Formula & Space group & Method & Remark & Bulk modulus B [GPa] \\
\hline
MgLa2Hg3 & P4/mmm & HSE06 & doubtful: it relaxed to a cell whose proportions differ from the given one's by over 8% & 41 \\
Ta3NbRh4 & I4/mmm & PET-OMat-S (machine-learned potential) & - & 223 \\
MoPd2Zn & I4/mmm & PBEsol & - & 211 \\
Ga$_{2}$AuAlBa & Imm2, orthorhombic & PBEsol & - & 66 \\
Sc$_{4}$O$_{4}$I$_{3}$Br & Cm, monoclinic & MACE-MPA-0+D3(BJ) (machine-learned potential) & - & 36 \\
Pd$_{2}$PtHf & P4/mmm, tetragonal & SevenNet-0 (machine-learned potential) & - & 202 \\
V$_{3}$WSi$_{3}$Ge & Pm, monoclinic & PET-OMat-S (machine-learned potential) & - & 167 \\
Rb$_{2}$CsI$_{3}$ & P$\bar{3}$m1, trigonal & N12 & - & 9 \\
IrMnSrAs$_{2}$ & F222, orthorhombic & r2SCAN & - & 72 \\
Al2SnTe & I-42d & PET-MAD-S 1.6 (machine-learned potential) & - & 41 \\
Al6GaSb3As4 & R3m & SevenNet-l3i5 (machine-learned potential) & - & 57 \\
YInSc$_{2}$N$_{4}$ & R$\bar{3}$m, rhombohedral & PBEsol & - & 192 \\
CdAgNaSiTe$_{4}$ & I$\bar{4}$, tetragonal & PET-OMat-S (machine-learned potential) & - & 29 \\
Cu$_{2}$AgIr & Pmm2, orthorhombic & PET-OMAD-S (machine-learned potential) & - & 185 \\
Co$_{4}$HfSc & F$\bar{4}$3m, cubic & PBEsol & - & 201 \\
AgNaTe & F$\bar{4}$3m, cubic & AM05 & - & 32 \\
Zn$_{2}$Ge & Fm$\bar{3}$m, cubic & PBEsol & - & 72 \\
potassium monoxide & P4$_{2}$/mnm, tetragonal & PET-OMAD-S (machine-learned potential) & - & 26 \\
ZnMnLa$_{6}$N$_{2}$ & I4/mmm, tetragonal & PBEsol & - & 58 \\
W$_{2}$B$_{3}$ & Imm2, orthorhombic & PBEsol & - & 343 \\
barium fluorotitanate & Fm$\bar{3}$m, cubic & LDA & - & 53 \\
BaCd2O3 & P-3m1 & PET-OMAD-S (machine-learned potential) & - & 112 \\
In$_{3}$Zn$_{3}$Ag$_{3}$Ti$_{2}$Zr & Cmm2, orthorhombic & PBEsol & - & 107 \\
barium yttrium oxide & Fd$\bar{3}$m, cubic & PBEsol & - & 113 \\